| crystal | space group | system | functional | remark | net magnetization [Bohr magnetons per atom] |
|---|---|---|---|---|---|
| RuCaBa2O6(1 1 0) slab | Fm-3m | 11.7 Å slab | HSE06 | not the ground state | 0.20 |
| Ga4Ni4RuFe3Mn4 | P-43m | - | r2SCAN | - | 1.03 |
| NiUSrBaO6 | F-43m | - | HISS | - | 0.20 |
| GaTi2N | - | film with its surfaces parallel to the (11-20) planes, slab thickness of about 9 Å, indexed in the ordered cell, Ti atoms nearest the surface replaced with Hf | LDA | - | 0.00 |